DFT results

Q: What does r2SCAN on HSE06 geometries give for the Ga-Zn pair (Ga<sub>Si</sub>–Zn<sub>Si</sub>) in diamond cubic silicon (space group Fd-3m, #227) (charge 0, spin 1/2, about Cs symmetry, nucleus: Zn with 3 Si at 2.32 to 2.40 Å, part of the defect, 2.39 Å from the atom with the most spin) (remark: probably depends on the cell's size)?
A: The quadrupole coupling eQVzz/h of ⁶⁷Zn is 58.0 MHz and the net spin on the atom (in its Voronoi cell) is 0.077 electrons.